At the BLYP level, a Co$_{2}$Fe$_{3}$Pt$_{4}$(001) slab (C2/m) (15.0 Å thick film) shows a net moment of 1.54 μB per atom.
At the DFT-HSE06 level, KO$_{3}$Ta (C2/c) shows a lattice constant a of 11.66 Å, a lattice constant b of 10.67 Å and a lattice constant c of 5.259 Å.